HSE06 hybrid DFT gives the (110) surface plane of Ge2InNaO6 in C2/c, no. 15 (top layer O, then InO, from the bulk band edges) a CBM depth below vacuum of 4.09 eV.

r2SCAN+rVV10 predicts that the (101) surface plane of AsBiS3 in Pnma, no. 62 (top layer S, then AsS and S, from the bulk band edges) has a CBM depth below vacuum of 5.07 eV.

r2SCAN meta-GGA gives the (101) surface plane of CuF4Sr in I4/mcm, no. 140 (top layer F, then Sr, from the bulk band edges) a CBM depth below vacuum of 3.36 eV.

r2SCAN meta-GGA predicts that the (100) surface of Li5La5Si4N12 in P-4b2 (ending in Si over LiN, from the bulk band edges) has a CBM depth below vacuum of 1.48 eV.